Computed values

free-standing (011) slab of polar orthorhombic (Pca21) HfO2 with 4 cation layers, polar axis c, with 1 × (OH⁻ added on the positive face and H⁺ added on the negative face) per 37 Å² cell by HSE06 on r2SCAN+rVV10 geometries (remark: not checked against measurements; sensitive to the arrangement of H) → E_vac(P+ face) − E_vac(P− face) 1.29 eV, ΔIP vs. bare film (bulk VBM reference, mean of both surfaces) 0.18 eV
free-standing (001) slab of polar orthorhombic (Pca21) ZrO2 with 6 cation layers, polar axis c, with 1 × (O replaced by N on the positive face and H⁺ added on the negative face) per 27 Å² cell by r2SCAN on r2SCAN+rVV10 geometries (remark: not checked against measurements; sensitive to the arrangement of H) → E_vac(P+ face) − E_vac(P− face) 1.33 eV
free-standing (111) slab of polar orthorhombic (Pca21) Hf0.5Zr0.5O2 with 3 cation layers, polar axis c, Hf and Zr in alternate planes, with 4 H2O taken up on each face per 45 Å² cell by HSE06 on r2SCAN+rVV10 geometries (remark: not checked against measurements; some molecules are loosely bound and turn easily; sensitive to the arrangement of H) → E_vac(P+ face) − E_vac(P− face) -2.49 eV, ΔIP vs. bare film (bulk VBM reference, mean of both surfaces) -0.63 eV